crystal; space group; case; theory; remark; magnetization M [μB per atom]
Co2Ni4In2BC; I4/mmm, #139; at the lattice parameters of Ir2Ni4In2BC; DFT-r2SCAN; -; 0.29
CdAg2VS4; I-4, #82; -; r²SCAN+rVV10; -; 0.12
VFe2; I4/mmm, #139; -; r²SCAN+SOC; doubtful; 1.13
MgScCo3Ni; R3m, #160; -; vdW-DF2; -; 0.58
Ba2RuInO6; Fm-3m, #225; (111) plane strained biaxially by +0.5%; AM05; not the ground state; 0.30
CoNi3Mn4; Im-3m, #229; -; DFT-r2SCAN; -; 2.37
Ce2AuZnSi2; P-6m2; -; WC; -; 0.22
PtNO2F6; Cmmm, #65; pressurized to 2 GPa; HSE06+D3(BJ); -; 0.10
CoPtCu10; C2/m; at 6 GPa; WC; -; 0.10
Ca2Co3Au; R-3m, #166; -; AM05; -; 0.60
MgFePt2; P4/mmm, #123; -; r²SCAN+SOC; -; 0.93
CdNiC2O6; R-3; +2% biaxial strain in the (0001) plane, other dimensions held; DFT-HSE06; -; 0.20